Simulation summary

Q: What does PBEsol give for monoclinic Pb3Hg2S5 (C2/m)?
A: The formation energy is -0.33 eV per atom.

Q: What does PBE give for KBiZr2O6 (C2/m) (+0.75% biaxial strain in the (010) plane)?
A: The calculated smallest direct gap is 3.111 eV.

Q: What does HSE06 give for CuAu-ordered In0.5Al0.5As (P-4m2)?
A: The calculated smallest direct gap is 1.386 eV.

Task: estimate the PBE result for tetragonal ordered InP0.5As0.5 (I-42d) (+1.5% [001] uniaxial strain).
Answer: volume 28.1 Å³ per atom

Task: estimate the r²SCAN result for β-MnO2 (P42/mnm) (remark: not the ground state).
Answer: net magnetic moment 1.00 μB per atom

In experiments on AgInTe2 (I-42d), the formation enthalpy is -123 kJ/mol, or -0.3187 eV/atom.
Q: What does r²SCAN give for tetragonal AgInTe2 (I-42d) (remark: doubtful: it includes the strain energy of another functional's geometry)?
A: The formation energy is -0.37 eV per atom.

Task: estimate the PBE result for WCr22C6 (Fm-3m).
Answer: largest spin moment on one atom 0.000 μB

Task: estimate the r²SCAN result for orthorhombic BaSrHf2O6 (Pmm2) ((100) biaxial strain, ε = +3%) (remark: doubtful).
Answer: hole mass (harmonic mean over directions) 1.518 m_e

Task: estimate the r²SCAN result for orthorhombic Sr2HfZrO6 (Pmm2) (pressure: 6 GPa) (remark: doubtful).
Answer: mean electron effective mass 0.50 electron masses

Q: What does PBE+D3(BJ) give for a 2D sheet of Cu2Ga2SSe3 (remark: doubtful)?
A: The electron affinity is 5.18 eV.

Q: What does rev-vdW-DF2 give for Mo4SSe7 (P3m1) (-1% biaxial strain in the (0001) plane)?
A: The volume is 19.8 Å³ per atom.

Q: What does PBE give for orthorhombic HfZr2TiN4 (Pmm2) (+0.75% [100] uniaxial strain)?
A: The longest distance from Ti to its first shell of neighbours is 2.255 Å and the mean transverse strain is -0.200 %.

Task: estimate the PBEsol result for monoclinic InGa2AlAs4 (Pm) (+1.6% [010] uniaxial strain).
Answer: mean electron effective mass 0.03 electron masses

Task: estimate the PET-OMat-S (machine-learned potential) result for monoclinic CoPdNi2 (C2/m).
Answer: formation energy 0.05 eV per atom

Task: estimate the PBE result for trigonal Cd4Hg2S5Te (P3m1) (remark: without LO-TO splitting).
Answer: highest zone-center phonon frequency 274 cm⁻¹

Q: What does EAM (force field) give for tetragonal PtCoPd (I4mm)?
A: The shear modulus (Hill average) is 69.51 GPa, the Young's modulus (Hill average) is 190.0 GPa, the elastic constant C11 is 352.2 GPa, the elastic constant C12 is 164.2 GPa, the elastic constant C13 is 208.9 GPa and the elastic constant C33 is 276.3 GPa.

Q: What does PBE+U give for triclinic Mn2SbO4 (P-1)?
A: The lattice constant a is 6.225 Å, the lattice constant b is 6.277 Å and the lattice constant c is 6.433 Å.

Q: What does PBE+D3(BJ) give for trigonal NbBiI (P3m1)?
A: The density is 8.896 g/cm³, the mean distance to the nearest neighbour is 2.866 Å, the lattice constant a is 3.450 Å, the lattice constant c is 7.766 Å and the mean distance from the Bi site to its 3 nearest neighbours is 3.045 Å.

Task: estimate the PET-OMAD-S (machine-learned potential) result for ZrSb2 (Fddd).
Answer: formation energy -0.51 eV per atom

Task: estimate the PET-OMat-S (machine-learned potential) result for tetragonal RuCuAl4 (P4/mmm).
Answer: lowest optical phonon at the zone centre (negative if imaginary) 109.8 cm⁻¹

Task: estimate the PBE result for orthorhombic Cu3CS (Pmmm).
Answer: formation energy 0.58 eV per atom

Task: estimate the MACE-MPA-0 (machine-learned potential) result for tetragonal Pb3ZrHf2O9 (P4/mmm).
Answer: formation energy -2.65 eV per atom

Q: What does PET-OMAD-S (machine-learned potential) give for tetragonal CsKMgSe2 (P-4m2)?
A: The lowest optical phonon at the zone centre (negative if imaginary) is 56.96 cm⁻¹.

Task: estimate the PBE+D3(BJ) result for tetragonal ordered ZnS0.5Se0.5 (P-4m2) (-0.5% [100] uniaxial strain).
Answer: volume 20.9 Å³ per atom